* CHCHCHCHC(ads) → CCHCHCHC(ads) + H(ads) on the Ru(0001) surface: harmonic transition-state theory on RPBE//rev-vdW-DF2 lg(k_fwd/s⁻¹) at 200 °C 12.4, lg(k_fwd/s⁻¹) at 300 °C 12.5, lg(k_fwd/s⁻¹) at 400 °C 12.7, log10 of the reverse reaction rate per site in s⁻¹ at unit coverages and 300 °C 8.1
* elementary step CHNH2* → NH2* + CH* on Al-terminated γ-phase TiAl(110): harmonic transition-state theory on RPBE//rev-vdW-DF2 lg(k_fwd/s⁻¹) at 200 °C 8.8, lg(k_fwd/s⁻¹) at 300 °C 9.6, lg(k_fwd/s⁻¹) at 400 °C 10.2, log10 of the reverse reaction rate per site in s⁻¹ at unit coverages and 300 °C -3.2
* dissociation step *CHC → *CH + *C on the (110) facet of IrAl terminated by both Al and Ir: harmonic transition-state theory on RPBE//rev-vdW-DF2 lg(k_fwd/s⁻¹) at 200 °C -11.1, lg(k_fwd/s⁻¹) at 300 °C -6.9, lg(k_fwd/s⁻¹) at 400 °C -3.9, log10 of the reverse reaction rate per site in s⁻¹ at unit coverages and 300 °C 1.9
* decomposition of adsorbed IrO(acac) to adsorbed Ir(acac) and an adsorbed O atom on Ir(111), acac: acetylacetonate: harmonic transition-state theory on rev-vdW-DF2 (remark: this method missed its lab check on barriers) lg(k_fwd/s⁻¹) at 200 °C 7.0, lg(k_fwd/s⁻¹) at 300 °C 8.1, lg(k_fwd/s⁻¹) at 400 °C 8.8, log10 of the reverse reaction rate per site in s⁻¹ at unit coverages and 300 °C 8.2
* MoH(CO)(ads) → Mo(CO)(ads) + H(ads) on the Mo(110) surface: harmonic transition-state theory on RPBE//rev-vdW-DF2 lg(k_fwd/s⁻¹) at 200 °C 8.9, lg(k_fwd/s⁻¹) at 300 °C 9.7, lg(k_fwd/s⁻¹) at 400 °C 10.3, log10 of the reverse reaction rate per site in s⁻¹ at unit coverages and 300 °C 11.4
* the reaction SiI3* → SiI2* + I* on Si-terminated C54-TiSi2(111): harmonic transition-state theory on r²SCAN+rVV10//rev-vdW-DF2 (remark: the same calculation in rev-vdW-DF2 missed its lab check on barriers) lg(k_fwd/s⁻¹) at 200 °C 11.6, lg(k_fwd/s⁻¹) at 300 °C 11.8, lg(k_fwd/s⁻¹) at 400 °C 11.8, log10 of the reverse reaction rate per site in s⁻¹ at unit coverages and 300 °C 9.6
* the reaction Ti(NH3)I3* → TiI3* + NH3* on N/Ti-terminated TiN(100): harmonic transition-state theory on rev-vdW-DF2 (remark: this method missed its lab check on barriers; the saddle has no imaginary mode on a rigid slab) lg(k_fwd/s⁻¹) at 200 °C 7.6, lg(k_fwd/s⁻¹) at 300 °C 8.5, lg(k_fwd/s⁻¹) at 400 °C 9.1
* surface reaction Al(CH3CH(CH2)CH3)2Br(ads) → Al(CH3CH(CH2)CH3)2(ads) + Br(ads) on Al3Ta(110) with Al termination: harmonic transition-state theory on optB88-vdW//rev-vdW-DF2 (remark: the same calculation in rev-vdW-DF2 missed its lab check on barriers) lg(k_fwd/s⁻¹) at 200 °C 10.1, lg(k_fwd/s⁻¹) at 300 °C 10.6, lg(k_fwd/s⁻¹) at 400 °C 10.9, log10 of the reverse reaction rate per site in s⁻¹ at unit coverages and 300 °C 11.3, log10 of the reaction probability per gas-surface collision at 300 °C 0.0
* NH2* -> NH* + H* on RhSi(011) with the MnP structure, Si-terminated, in the b < a < c setting: harmonic transition-state theory on optB88-vdW//rev-vdW-DF2 (remark: the same calculation in rev-vdW-DF2 missed its lab check on barriers) lg(k_fwd/s⁻¹) at 200 °C -5.8, lg(k_fwd/s⁻¹) at 300 °C -2.6, lg(k_fwd/s⁻¹) at 400 °C -0.4, log10 of the reverse reaction rate per site in s⁻¹ at unit coverages and 300 °C 8.1
* loss of one Cl atom from adsorbed RhCl(CO)2 to the Rh(111) surface, leaving Rh(CO)2* and Cl*, at a CO precoverage of 7.9 per nm², cell cross-section 1.01 nm^2: harmonic transition-state theory on rev-vdW-DF2 (remark: this method missed its lab check on clean surfaces' barriers; an adsorbed state may be short-lived; the barrier may be too high, as the path starts above the reactants' lowest state; the layer rearranges into a higher form than its reference, and a lower one may exist; may be too fast, as any rise to the separated fragments isn't counted) lg(k_fwd/s⁻¹) at 200 °C 8.1, lg(k_fwd/s⁻¹) at 300 °C 9.0, lg(k_fwd/s⁻¹) at 400 °C 9.7
* reaction Al(C2H5)3* → Al(C2H5)2* + C2H5* on Al/Ni-terminated NiAl(110) precovered with 3.2 C2H5 per nm², cell cross-section 0.94 nm^2: harmonic transition-state theory on r²SCAN+rVV10//rev-vdW-DF2 (remark: the same calculation in rev-vdW-DF2 missed its lab check on clean surfaces' barriers; the saddle has no imaginary mode on a rigid slab; may be too fast, as any rise to the separated fragments isn't counted) lg(k_fwd/s⁻¹) at 200 °C 10.0, lg(k_fwd/s⁻¹) at 300 °C 10.5, lg(k_fwd/s⁻¹) at 400 °C 10.8, log₁₀ of the reaction probability per gas-surface collision at 300 °C, without blocking by the layer 0.0
* reaction Ni(iPr-dad)2* + O* → Ni(CH3CH(CH3)NCHCHNC(CH3)CH3)(iPr-dad)* + OH* on Ni(111), iPr-dad: 1,4-diisopropyl-1,4-diazabutadiene: harmonic transition-state theory on rev-vdW-DF2 (remark: this method missed its lab check on barriers; a lower minimum lies just before the saddle) log₁₀(k_1/s⁻¹), forward step, per site with θ = 1 for each adsorbed reactant, T = 200 °C 11.3, log₁₀(k_1/s⁻¹), forward step, per site with θ = 1 for each adsorbed reactant, T = 300 °C 11.3, log₁₀(k_1/s⁻¹), forward step, per site with θ = 1 for each adsorbed reactant, T = 400 °C 11.3
* reaction Al(C2H5)(hfac)* → Al(hfac)* + C2H5* on Al-terminated θ-CuAl2(001), hfac: hexafluoroacetylacetonate: harmonic transition-state theory on rev-vdW-DF2 (remark: this method missed its lab check on barriers) lg(k_fwd/s⁻¹) at 200 °C 0.7, lg(k_fwd/s⁻¹) at 300 °C 2.8, lg(k_fwd/s⁻¹) at 400 °C 4.3, log10 of the reverse reaction rate per site in s⁻¹ at unit coverages and 300 °C 9.6
* elementary step IrCl(CO)* → IrCl* + CO* on Si-terminated IrSi(011) (b < a < c setting): harmonic transition-state theory on optB88-vdW//rev-vdW-DF2 (remark: the same calculation in rev-vdW-DF2 missed its lab check on barriers) lg(k_fwd/s⁻¹) at 200 °C 1.4, lg(k_fwd/s⁻¹) at 300 °C 3.3, lg(k_fwd/s⁻¹) at 400 °C 4.7, log10 of the reverse reaction rate per site in s⁻¹ at unit coverages and 300 °C 8.5
* CH2C(N)CH2O(ads) → CH2C(CH2)N(ads) + O(ads) on the Cu(111) surface: harmonic transition-state theory on rev-vdW-DF2 (remark: this method missed its lab check on barriers) lg(k_fwd/s⁻¹) at 200 °C 1.7, lg(k_fwd/s⁻¹) at 300 °C 3.7, lg(k_fwd/s⁻¹) at 400 °C 5.2, log10 of the reverse reaction rate per site in s⁻¹ at unit coverages and 300 °C 7.6